DFT results

r2SCAN gives Fe2CaB6 (Immm, No. 71) a largest spin moment within a sphere of 1.44 μB. r2SCAN gives Al2Au4La3 (C2/m, No. 12) a resistivity times mean free path along worst axis of 25.7 ×10⁻¹⁶ Ω m². r2SCAN gives ordered Zr0.5Ti0.5Au3 (C2/m, No. 12) a net magnetic moment of 0.00 μB/atom. r2SCAN + spin-orbit coupling gives BaSiP2O8 (C2/m, No. 12) a valence spin splitting of 0.00 meV, a valence spin splitting coefficient α of 0.00 eV Å, a conduction spin splitting of 0.00 meV and a conduction spin splitting coefficient α of 0.00 eV Å. r2SCAN predicts that NbSr3LiO6 (R-3c, No. 167) has a field gradient Vzz (Li) of -0.061 ×10²¹ V/m², a field gradient's asymmetry (Li) of 0.00, a quadrupole coupling size (Li) of 0.059 MHz, a highest NQR line (Li) of 0.030 MHz, a field gradient Vzz (Sr) of -4.20 ×10²¹ V/m² and a field gradient's asymmetry (Sr) of 0.78. r2SCAN gives PtSmGe (Pnma, No. 62) an elastic constant (C11) of 170 GPa, an elastic constant (C12) of 68.8 GPa, an elastic constant (C13) of 81.7 GPa, an elastic constant (C22) of 223 GPa, an elastic constant (C23) of 117 GPa and an elastic constant (C33) of 199 GPa. r2SCAN+U gives U2O5 (C2/c) a nearest neighbours (U–O) of 1.95 Å. r2SCAN+U+rVV10 predicts that C4H20MnN2O10S2 (P-1, No. 2) has a mean Bader charge (N) of -1.15 e, a mean Bader charge (H) of 0.39 e, a mean Bader charge (Mn) of 1.62 e, a mean Bader charge (C) of 0.28 e, a mean Bader charge (O) of -1.35 e and a mean Bader charge (S) of 2.59 e.